DFT results

Calculations on WSTe (P-3m1, #164) (-2.25% biaxial (0001) strain at constant perpendicular cell length) with PBE+D3(BJ) (remark: without LO-TO splitting) yield a top optical phonon of 413 cm-1.

With PBE+D3(BJ), we obtain for In3GaSe4 (P3m1, #156) a lowest optical phonon at the zone centre (negative if imaginary) of 19.98 cm⁻¹.

Calculations on K2IBr (P4/mmm) with RPBE yield a calculated smallest direct gap of 3.665 eV.

Calculations on Ba2SrTi3O9 (Amm2) (-1.6% biaxial strain in the (001) plane) with DFT-PBEsol yield a volume of 12.1 Å³/atom.

Calculations on ScYN2 (P4/mmm, #123) with PET-OMat-S (machine-learned potential) yield an energy of formation of -1.80 eV/atom.

Calculations on Hf2WVO8 (C2/m, #12) (-1% isotropic strain within the (001) plane) with DFT-PBE yield a net moment of 0.25 μB/atom.

Calculations on TiNiSi2 (P4/mmm, #123) (under uniaxial strain of +2% in the [001] direction) with WC yield a density of states within about 0.2 eV of the Fermi level of 0.490 states/eV per atom.

Calculations on ZrTi2Nb2N5 (R3m) (-1.2% uniaxial strain along [0001]) with DFT-r2SCAN (remark: doubtful: the k-mesh, or the interpolation on it, may be too coarse) yield a density of states within about 0.2 eV of the Fermi level of 0.431 states/eV per atom.

Calculations on BaLaZn2Ge2 (P-6m2, #187) with MACE-MPA-0 (machine-learned potential) yield an elastic constant C44 of 26.92 GPa.

Calculations on Mn6TeSe5 (R32) with MACE-MPA-0 (machine-learned potential) yield a bulk modulus of 52 GPa.

Calculations on Fe2Co2Pd3Ni (P2/m) (-0.8% biaxial strain in the (001) plane) with PET-OMat-S (machine-learned potential) yield an energy relative to the unstrained cell of 1.739 meV/atom and a mean in-plane stress, positive in tension of -2.659 GPa.

Calculations on In2GaSb3 (P3m1) with DFT-PBEsol yield a shear modulus (Hill average) of 21.91 GPa, a Young's modulus (Hill average) of 56.52 GPa, an elastic constant C11 of 77.15 GPa, an elastic constant C12 of 30.13 GPa, an elastic constant C13 of 26.23 GPa and an elastic constant C33 of 83.87 GPa.

Calculations on Sc4Al3N7 (R-3m) with DFT-r2SCAN yield a hole mass (harmonic mean over directions) of 0.452 m_e.

With DFT-PBEsol, we obtain for a 2D sheet of CrOBr (lattice fixed to that of CrOCl) a mean distance to the nearest neighbour of 2.123 Å, a height between the outermost atoms of 5.397 Å and a mean distance from the Br site to its 2 nearest neighbours of 2.441 Å.

With SevenNet-0 (machine-learned potential), we obtain for HfNbO4 (P-4m2, #115) a volume of 11.2 Å³/atom.

Calculations on FeB3N4 (P-6m2, #187) (at p = 1 GPa) with PBE+D3(BJ) yield a lattice constant a of 2.687 Å, a lattice constant c of 12.61 Å, a density of 3.039 g/cm³, a mean distance to the nearest neighbour of 1.552 Å, a shortest distance from Fe to its first shell of neighbours of 1.552 Å and a longest distance from Fe to its first shell of neighbours of 1.552 Å.